With r²SCAN, we obtain for Sc2MnCuSi4 in No. 38 a mean density of states in a window of roughly ±0.2 eV centred on EF of 0.455 states/eV per atom.

With optB88-vdW, we obtain for nickel disulphide in No. 166 a mean density of states in a window of roughly ±0.2 eV centred on EF of 0.524 states/eV per atom and a mean magnitude of the group velocity on the Fermi surface of 3.206 10⁵ m/s.

Calculations on Sc6FeAg2 in No. 38 with r²SCAN-L yield a mean density of states in a window of roughly ±0.2 eV centred on EF of 1.525 states/eV per atom.

Calculations on Co3CuAl4 in No. 156 (fixed Co3CuIn4 cell) with HISS (remark: doubtful: a control may not isolate what it is meant to, or may not be quite as described) yield a mean density of states in a window of roughly ±0.2 eV centred on EF of 0.367 states/eV per atom, a spin polarization near EF of -1.97 % and a largest local spin magnetic moment μ_spin of 2.291 μ_B.

With r²SCAN, we obtain for Y4Hf3 in No. 139 (+1% equibiaxial strain in (001)) (remark: doubtful: the average over energy may be far from the value at the Fermi level itself, and can even change the other way) a mean density of states in a window of roughly ±0.2 eV centred on EF of 1.536 states/eV per atom.

With r²SCAN+SOC, we obtain for TiAuAl in No. 194 (+0.75% equibiaxial strain in (10-10)) a mean density of states in a window of roughly ±0.2 eV centred on EF of 0.865 states/eV per atom, a strain energy per atom of 1.357 meV atom⁻¹ and a direction-averaged in-plane stress σip (positive for tension) of 1.814 GPa.

With LDA, we obtain for NaInAs in No. 12 a mean density of states in a window of roughly ±0.2 eV centred on EF of 0.103 states/eV per atom.

With TM, we obtain for Ta4AuC2As in P-6m2 (-0.8% biaxial strain in the (0001) plane) a mean density of states in a window of roughly ±0.2 eV centred on EF of 0.420 states/eV per atom, a strain energy per atom of 1.494 meV atom⁻¹ and a direction-averaged in-plane stress σip (positive for tension) of -1.816 GPa.

Calculations on Mn2MoN in R3m (-1% biaxial strain in the (11-20) plane) with r²SCAN yield a mean density of states in a window of roughly ±0.2 eV centred on EF of 0.764 states/eV per atom, a mean magnitude of the group velocity on the Fermi surface of 2.556 10⁵ m/s, a spin polarization near EF of -23.70 % and a largest local spin magnetic moment μ_spin of 2.652 μ_B.

With mBEEF, we obtain for AuCo2Sn2 in No. 51 (remark: doubtful: the cells may be in different spin or electronic states, so their differences needn't come from the stated change) a mean density of states in a window of roughly ±0.2 eV centred on EF of 0.466 states/eV per atom, a spin polarization near EF of -15.28 % and a largest local spin magnetic moment μ_spin of 1.192 μ_B.

Calculations on TaPt3 in No. 221 (-1% equibiaxial strain in (110)) with LAK yield a mean density of states in a window of roughly ±0.2 eV centred on EF of 1.124 states/eV per atom and a mean magnitude of the group velocity on the Fermi surface of 2.694 10⁵ m/s.

With WC, we obtain for Ag4Au5Zn in No. 10 a mean density of states in a window of roughly ±0.2 eV centred on EF of 0.272 states/eV per atom.

With r²SCAN+D3(BJ), we obtain for Ti2S3Se in P3m1 a mean density of states in a window of roughly ±0.2 eV centred on EF of 0.370 states/eV per atom.

With LDA, we obtain for TiIrCuAl5 in No. 156 a mean density of states in a window of roughly ±0.2 eV centred on EF of 0.388 states/eV per atom.

With WC, we obtain for ZrAgGe2 in No. 129 a mean density of states in a window of roughly ±0.2 eV centred on EF of 0.430 states/eV per atom.

With r²SCAN, we obtain for Pd4Ag2Au in Immm a mean density of states in a window of roughly ±0.2 eV centred on EF of 0.734 states/eV per atom.

Calculations on Sc5Co4Si in No. 123 with r²SCAN yield a mean density of states in a window of roughly ±0.2 eV centred on EF of 0.313 states/eV per atom, a modulus of rigidity (Hill average) of 61.38 GPa, a polycrystalline Young's modulus (Hill) of 152.4 GPa, an elastic stiffness c11 of 176.4 GPa, an elastic stiffness c12 of 55.34 GPa and an elastic stiffness c13 of 62.41 GPa.

With HSE06, we obtain for Hf6SnBi2 in No. 189 a mean density of states in a window of roughly ±0.2 eV centred on EF of 0.278 states/eV per atom.

Calculations on CaLaIrZn in No. 38 (-0.75% strain applied along the [001] axis) with r²SCAN yield a mean density of states in a window of roughly ±0.2 eV centred on EF of 0.622 states/eV per atom, a mean magnitude of the group velocity on the Fermi surface of 3.739 10⁵ m/s, a strain energy per atom of 0.202 meV atom⁻¹ and an applied uniaxial stress (σ > 0 for tension) of -0.437 GPa.

Calculations on trinickel silicide in No. 221 (under +3.6% shear between [110] and [001]) with SCAN yield a mean density of states in a window of roughly ±0.2 eV centred on EF of 0.533 states/eV per atom, a mean magnitude of the group velocity on the Fermi surface of 1.596 10⁵ m/s, a strain energy per atom of 6.821 meV atom⁻¹ and a shear stress σs of 5.918 GPa.

With PBEsol, we obtain for Zn8Ge in No. 139 a mean density of states in a window of roughly ±0.2 eV centred on EF of 0.283 states/eV per atom.

With MS1, we obtain for Zr3In in P63/mmc a mean density of states in a window of roughly ±0.2 eV centred on EF of 0.931 states/eV per atom.

Calculations on Hf3S5Te in P3m1 with vdW-DF-cx yield a mean density of states in a window of roughly ±0.2 eV centred on EF of 0.200 states/eV per atom.

Calculations on PtMoS4 in No. 12 (fixed PtMoSe4 cell) with r²SCAN+rVV10 yield a mean density of states in a window of roughly ±0.2 eV centred on EF of 0.536 states/eV per atom.

Calculations on TlCuO2 in No. 194 with OFR2 (remark: doubtful: the average over energy may be far from the value at the Fermi level itself, and can even change the other way) yield a mean density of states in a window of roughly ±0.2 eV centred on EF of 0.664 states/eV per atom.

Calculations on ScPt5Sb in P4/mmm with WC yield a mean density of states in a window of roughly ±0.2 eV centred on EF of 0.174 states/eV per atom.

With r²SCAN, we obtain for NbRu3 in No. 139 (-1.2% strain applied along the [001] axis) a mean density of states in a window of roughly ±0.2 eV centred on EF of 1.030 states/eV per atom, a mean magnitude of the group velocity on the Fermi surface of 4.564 10⁵ m/s, a strain energy per atom of 2.074 meV atom⁻¹ and an applied uniaxial stress (σ > 0 for tension) of -3.147 GPa.

Calculations on NbCu7 in Fm-3m (on the lattice of NbCo7) with r²SCAN yield a mean density of states in a window of roughly ±0.2 eV centred on EF of 0.904 states/eV per atom.

With PBEsol, we obtain for ZrWGe2Si2 in No. 12 (under 2.5 GPa) a mean density of states in a window of roughly ±0.2 eV centred on EF of 0.305 states/eV per atom.

With HSE06, we obtain for Mo3Pt2 in P63/mmc a mean density of states in a window of roughly ±0.2 eV centred on EF of 0.937 states/eV per atom.

Calculations on InGa2 in No. 139 (+3% (001) biaxial strain, out-of-plane dimension fixed) with LDA (VWN) yield a mean density of states in a window of roughly ±0.2 eV centred on EF of 0.437 states/eV per atom and a mean magnitude of the group velocity on the Fermi surface of 12.52 10⁵ m/s.

Calculations on CuZrN2 in No. 156 with PBEsol yield a mean density of states in a window of roughly ±0.2 eV centred on EF of 0.930 states/eV per atom, a mean magnitude of the group velocity on the Fermi surface of 2.481 10⁵ m/s, a modulus of rigidity (Hill average) of 70.86 GPa, a polycrystalline Young's modulus (Hill) of 190.1 GPa, an elastic stiffness c11 of 334.6 GPa and an elastic stiffness c12 of 161.2 GPa.